According to DFT-r2SCAN, Ti2SiGeO8 (space group Imm2, No. 44) (ε_biax = -1% in the (001) plane) has a lattice constant a of 6.190 Å, a lattice constant b of 6.231 Å, a lattice constant c of 5.837 Å, a density of 4.786 g/cm³, a mean distance to the nearest neighbour of 1.830 Å and a shortest distance from Ge to its first shell of neighbours of 1.855 Å.
According to GFN1-xTB (tight binding), Ge3Sn (space group P-3m1) (+0.8% biaxial strain in the (0001) plane) has an energy relative to the unstrained cell of 0.958 meV/atom and a mean in-plane stress, positive in tension of 0.760 GPa.
According to SevenNet-l3i5 (machine-learned potential), Pb3MgSnS5 (space group I4mm, No. 107) (ε_biax = +3% in the (100) plane) has a volume of 26 Å³ per atom.
According to DFT-PBEsol, a sheet of HfPtS2Se2 (+0.8% biaxial strain in its plane) has a mean electron mass of 0.42 electron masses.